## wurtzite AlN (P63mc), Ga on Al's site next to Li on Al's site, charge -1, spin 1/2, about Cs symmetry, nucleus: N with 2 Al at 1.88 Å, 1 Ga at 1.93 Å and 1 Li at 2.36 Å, with the most spin
PBEsol on HSE06 geometries results
isotropic hyperfine parameter A_iso of ¹⁴N: 15.7 MHz
nitrogen-14 anisotropic hyperfine parameter (A∥ − a)/2: 25.7 MHz
e²Qq/h (¹⁴N): 3.41 MHz
atomic spin population (Voronoi partitioning): 0.552 electrons

## h-BN (P63/mmc), Mg on B's site, at the measured lattice, charge 0, spin 1/2, about C1 symmetry, nucleus: N with 2 B at 1.42 to 1.43 Å and 1 Mg at 1.99 Å, with the most spin
HSE06 results
isotropic hyperfine parameter A_iso of ¹⁴N: 50.0 MHz
nitrogen-14 anisotropic hyperfine parameter (A∥ − a)/2: 31.6 MHz
e²Qq/h (¹⁴N): 3.35 MHz
quadrupolar asymmetry parameter η_Q: 0.43
atomic spin population (Voronoi partitioning): 0.611 electrons
PAW-sphere s spin population of the atom: 0.025 electrons

## wurtzite GaN (P63mc), Si on Ga's site next to interstitial N, charge +1, spin 1/2, about Cs symmetry, nucleus: N with 1 N at 1.35 Å and 2 Ga at 1.90 Å, part of the defect and with the most spin
HSE06 results
isotropic hyperfine parameter A_iso of ¹⁴N: 30.0 MHz
nitrogen-14 anisotropic hyperfine parameter (A∥ − a)/2: 35.5 MHz
e²Qq/h (¹⁴N): -3.57 MHz
quadrupolar asymmetry parameter η_Q: 0.18
atomic spin population (Voronoi partitioning): 0.675 electrons
PAW-sphere s spin population of the atom: 0.019 electrons

## β-Si3N4 (P63/m), Ag interstitial (Ag(i)), charge -2, spin 1/2, about Cs symmetry, nucleus: N with 4 Si at 1.75 to 1.93 Å, 1.92 Å from the atom with the most spin
DD-PBE0 on HSE06 geometries results
remark: this charge is never the stable one
isotropic hyperfine parameter A_iso of ¹⁴N: 7.08 MHz
nitrogen-14 anisotropic hyperfine parameter (A∥ − a)/2: 4.41 MHz
e²Qq/h (¹⁴N): -1.15 MHz
atomic spin population (Voronoi partitioning): 0.086 electrons